## Ge3N4 in I-43d, #220, neutral V_{Ge}, 28-atom cell, N-rich
DFT (LDA) results
remark: doubtful: it includes the strain energy of another functional's geometry
formation enthalpy: 7.81 eV

## Fe3Mn3HfSi5Ge in P1, #1
PET-OMat-S (machine-learned potential) results
remark: not the ground state
incompressibility: 161 GPa

## (001) TiN surface, 8.4 Å film
DFT (LDA) results
density of states within about 0.2 eV of the Fermi energy: 0.517 states/eV per atom

## (010) TiHfSi2 surface in Pmc21, #26, 5.1 Å film
optB88-vdW results
WF: 4.35 eV